Computed values

Calculations on Sc4B3Bi [No. 156] with r2SCAN yield a density of 4.94 g/cm³, an energy above competing phases of 344 meV/atom, a cohesive energy of 5.03 eV/atom and a states at Fermi level of 0.37 per eV per atom.
With PBEsol, we obtain for Ca6CoPd8Si3 [No. 12] a density of 6.55 g/cm³, an energy above competing phases of 34 meV/atom and a states at Fermi level of 0.34 per eV per atom.
With r2SCAN, we obtain for Sr4ON2 [P2/m] a density of 4.00 g/cm³, an energy above competing phases of 9 meV/atom, a cohesive energy of 4.13 eV/atom and a states at Fermi level of 0.09 per eV per atom.
Calculations on Pd2S [P-421c] with r2SCAN+rVV10 yield a density of 8.15 g/cm³, an energy above competing phases of 45 meV/atom, a cohesive energy of 4.29 eV/atom and a states at Fermi level of 0.27 per eV per atom.
With r2SCAN+U, we obtain for Ni3VO5 [No. 12] a density of 5.70 g/cm³ and an energy above competing phases of 21 meV/atom.
Calculations on Tm11Os4 [No. 225] with r2SCAN+rVV10 yield a density of 12.70 g/cm³ and a states at Fermi level of 0.36 per eV per atom.
With r2SCAN+U, we obtain for MnScF7 [No. 74] a density of 3.00 g/cm³ and an energy above competing phases of 35 meV/atom.
With r2SCAN+rVV10, we obtain for Sb4As2Te3 [No. 8] a density of 6.37 g/cm³, an energy above competing phases of 15 meV/atom, a cohesive energy of 2.82 eV/atom and a states at Fermi level of 0.03 per eV per atom.
Calculations on HfZr4C4 [No. 2] with r2SCAN yield a density of 7.54 g/cm³, an energy above competing phases of 1 meV/atom and a states at Fermi level of 0.25 per eV per atom.
With r2SCAN+rVV10, we obtain for Be(SCN)2 [No. 156] a density of 2.05 g/cm³, an energy above competing phases of 429 meV/atom and a cohesive energy of 4.94 eV/atom.
With r2SCAN, we obtain for Mo(N3)3 [Pm-3m] a density of 1.39 g/cm³, an energy above competing phases of 618 meV/atom and a cohesive energy of 4.40 eV/atom.
With r2SCAN+rVV10, we obtain for LiAlHO [No. 6] a density of 1.80 g/cm³, an energy above competing phases of 212 meV/atom and a cohesive energy of 4.08 eV/atom.
With r2SCAN, we obtain for NiPd5In2 [No. 129] a density of 11.03 g/cm³, an energy above competing phases of 59 meV/atom, a cohesive energy of 4.15 eV/atom and a states at Fermi level of 0.37 per eV per atom.
Calculations on NbWCo2 [P-3] with r2SCAN yield a density of 11.66 g/cm³, an energy above competing phases of 61 meV/atom, a cohesive energy of 5.97 eV/atom and a states at Fermi level of 0.58 per eV per atom.
With r2SCAN+U, we obtain for CaAgCoF6 [No. 2] a density of 4.44 g/cm³, an energy above competing phases of 63 meV/atom and a states at Fermi level of 0.33 per eV per atom.
Calculations on LiMgZnCoMn2O8 [No. 31] with r2SCAN+U yield a density of 4.77 g/cm³ and an energy above competing phases of 11 meV/atom.
With r2SCAN, we obtain for YMnNi4 [F-43m] a density of 7.70 g/cm³, an energy above competing phases of 15 meV/atom, a cohesive energy of 4.64 eV/atom and a states at Fermi level of 0.82 per eV per atom.
With r2SCAN+rVV10, we obtain for ZrC2N4 [No. 15] a density of 4.32 g/cm³, an energy above competing phases of 52 meV/atom and a cohesive energy of 6.42 eV/atom.
Calculations on ordered Cd0.5Zn0.5Te [No. 115] with r2SCAN+rVV10 yield a density of 5.76 g/cm³, an energy above competing phases of 12 meV/atom and a cohesive energy of 2.52 eV/atom.
Calculations on HgMn2Te2 [No. 139] with r2SCAN+rVV10 yield a density of 6.44 g/cm³, an energy above competing phases of 52 meV/atom and a cohesive energy of 2.94 eV/atom.
With r2SCAN, we obtain for Ni5SiB2 [No. 140] a density of 7.65 g/cm³, a cohesive energy of 5.40 eV/atom and a states at Fermi level of 0.449 per eV per atom.
Calculations on SrZn2MoN4 [No. 31] with r2SCAN yield a density of 5.52 g/cm³, an energy above competing phases of 9 meV/atom and a cohesive energy of 4.30 eV/atom.
With r2SCAN, we obtain for CdBe2O3 [No. 6] a density of 5.42 g/cm³, an energy above competing phases of 52 meV/atom and a cohesive energy of 5.22 eV/atom.
With r2SCAN, we obtain for ZnAl2O4 spinel a density of 4.62 g/cm³, an energy above competing phases of -66 meV/atom and a cohesive energy of 5.76 eV/atom. Experimentally, it has a density of 4.58 g/cm³ (293 K).